Within HSE06 on r²SCAN geometries, an In atom (bonded to 5 O at 2.02 to 2.30 Å) in amorphous In-Ga oxide (In:Ga = 3:1) (defect-free, quenched sample 4) (remark: such values missed their lab check, which had only other elements; a learned potential made the glass) is found to have a quadrupole coupling C_Q of ¹¹⁵In of -274 MHz.
interstitial H in amorphous In-Ga-Zn oxide (In:Ga:Zn = 1:1:4) (156-atom sample no. 6) was studied in HSE06 (remark: a learned potential made the glass; not checked against measurements; the RPA puts such levels lower in energy), where its transition level below conduction band (+1/-1, between each charge's most stable site, counting only the hydride at -1) equals -0.82 eV and its transition level below conduction band (+1/-1, between each charge's most stable site) equals -0.68 eV.
a parallel-oriented BN bilayer during a lateral shift of its top layer from Ab Bc to Ab Ca stacking (strain: -4% biaxial, stacking order: bottom → top, anions: uppercase) was studied in optB86b-vdW (remark: the same calculation in r2SCAN+rVV10 missed its lab check; sensitive to the choice of valence shells), where its width of a shear domain wall (Frenkel-Kontorova model) equals 7.15 nm.
Within scalar-relativistic r²SCAN, a neutral Co atom interacting with a neutral Ag atom in vacuum (lowest-energy state found, with respect to the isolated atoms) (remark: not checked against measurements) is found to have an interaction energy (0.7 Å apart) of 576.1 eV, an interaction energy (0.8 Å apart) of 338.0 eV and an interaction energy (0.9 Å apart) of 208.2 eV.
the aqueous cleavage of the Ge-Ge bond of GeH(GeH3)F-GeH3 (a cluster model of germanium) by water (3 further explicit waters, in pure water, associative path) was studied in r²SCAN-D4/SMD//B3LYP-D4 (remark: this method missed its lab check), where its Gibbs energy of the reactant complex relative to the separated reactants (25 °C) equals 20.2 kJ/mol, its Gibbs energy of the first intermediate relative to the separated reactants (adduct, 25 °C) equals 16.7 kJ/mol, its Gibbs energy of the second transition state relative to the separated reactants (Ge-Ge breaks and H transfer, 25 °C) equals 130.2 kJ/mol, its Gibbs energy of the second intermediate relative to the separated reactants (with the bond broken and a new group on the center, 25 °C) equals 125.3 kJ/mol and its Gibbs energy of the product complex relative to the separated reactants (25 °C) equals 14.9 kJ/mol.
gaseous Mo(PhEt)2 (name: bis(ethylbenzene)molybdenum) was studied in PBE0-D3(BJ)//ωB97X-D3(BJ) (remark: not checked against measurements), where its vertical ionization energy equals 5.09 eV and its adiabatic ionization energy equals 5.13 eV.
One impact of a neutral 25 eV He atom on bare W(100) (incident along the normal, on a line that passes 1.36 Å from W at the top and 1.23 Å from W 1.5 Å below the top, slab at 0 K, at the moment of the greatest force on the projectile) was studied in PBEsol on r²SCAN geometries (remark: not checked against measurements; one trajectory, not a mean), where its potential energy (relative to the slab at rest and the projectile far away) equals 15.43 eV.
Within harmonic transition-state theory on optB88-vdW//rev-vdW-DF2, the reaction MoI4* + SiCl3* → MoI3* + SiCl3I* on Si-terminated hexagonal MoSi2(10-11) (remark: the same calculation in rev-vdW-DF2 missed its lab check on barriers; the surface itself rearranges; close to its periodic image, so may depend on the cell's size; only an estimate, as no saddle converged; further bonds break past the saddle) is found to have a log10 of the forward rate constant in s⁻¹ (200 °C, per site at unit coverages) of 6.4, a log10 of the forward rate constant in s⁻¹ (300 °C, per site at unit coverages) of 7.5, a log10 of the forward rate constant in s⁻¹ (400 °C, per site at unit coverages) of 8.3 and a log10 of the backward rate constant in s⁻¹ (300 °C, per site at unit coverages) of 10.5.
the gas-phase dissociation PHMe → PMe + H was studied in r²SCAN-D4//ωB97X-D3(BJ) (remark: not checked against measurements), where its bond dissociation energy at 0 K equals 3.15 eV.
Sb6 cluster on freestanding monolayer MoS₂ with one in 16 top S atoms missing (no chemical reaction with the support) was studied in PBEsol (remark: the same calculation in r2SCAN+rVV10 missed its lab check; only one of the forms has an atom in the vacancy; the flat form isn't level), where its energy of the heaped or upright form less the flat-lying form equals -3.72 eV.
interstitial C at the coincidence interface of tetragonal MoSi2(110) with Ti-terminated TiN(111) (one solute atom per 0.71 nm², matched at 4:9 surface cells, rotated by 0.1°, TiN strained by 0.9% and 0.6%) was studied in RPBE (remark: the same calculation in r2SCAN missed its lab check; an idealized interface, with no sites tried inside the TiN; the conductor would break within itself first), where its Rice-Wang change in the work of separation per solute atom (negative if embrittling) (solute on the TiN fracture surface) equals -0.87 eV.
a neutral Ag atom interacting with a neutral Sn atom in vacuum (spin-polarized (unrestricted), lowest state found) was studied in scalar-relativistic r²SCAN, where its expectation value of S² (0.8 Å apart) equals 0.75, its expectation value of S² (0.9 Å apart) equals 0.76, its expectation value of S² (1 Å apart) equals 0.76, its expectation value of S² (1.1 Å apart) equals 0.76, its expectation value of S² (1.2 Å apart) equals 3.76 and its expectation value of S² (1.3 Å apart) equals 3.76.
Within r²SCAN on r²SCAN+rVV10 geometries, a free-standing (111) film of 10 cation layers cut from polar orthorhombic (Pca21) ZrO2 (polar axis c, bare) (remark: not checked against measurements) is found to have an energy of the crystal that it was cut from relative to the bulk monoclinic (P21/c) phase of 50.0 meV per cation and a vacuum level at the polarization's positive face minus that at its negative face of -3.30 eV.
The removal of one surface atom as SiBr(g) on H-terminated Si(110) (one H per top Si atom) with 0.8 H per nm² replaced by Br (1.25 nm² supercell) was studied in r²SCAN+rVV10 (remark: not checked against measurements; an upper bound), where its removal energy (at the easiest site found, with any ligands taken from the surface) equals 5.72 eV.
polar o-ZrO₂ with 6.25% of the cations replaced by Y and 1.56% of the O sites left vacant as compensation ((001) film, +1% biaxial strain, one Zr₃₀Y₂O₆₃ SQS) was studied in r²SCAN+rVV10, where its effective coordination number of Y equals 6.4, its mean bond length of Y equals 2.269 Å, its effective coordination number of Zr equals 6.6, its mean bond length of Zr equals 2.150 Å, its effective coordination number of O equals 3.4 and its mean bond length of O equals 2.154 Å.
an isolated pair of neutral Tc and Pt atoms (lowest electronic state found, relative to the separate atoms) was studied in scalar-relativistic ωB97M-V (remark: not checked against measurements; lacks spin-orbit coupling, which matters here), where its interaction energy (1.8 Å apart) equals 2.230 eV, its interaction energy (2 Å apart) equals -1.658 eV and its interaction energy (2.2 Å apart) equals -2.863 eV.